Calculated properties

wurtzite ZnO (P63mc), Na on Zn's site next to Na on Zn's site, charge -1, spin 1/2, about Cs symmetry, nucleus: Zn with 4 O at 1.96 to 1.98 Å, 4.81 Å from the atom with the most spin, mean of 2 alike by HSE06 hybrid DFT (remark: the isotropic part lacks core polarization) → smallest-magnitude principal value of the ⁶⁷Zn hyperfine tensor -0.60 MHz, zinc-67 hyperfine interaction along the principal axis of intermediate coupling strength -0.98 MHz, zinc-67 hyperfine interaction along the principal axis of strongest coupling -1.06 MHz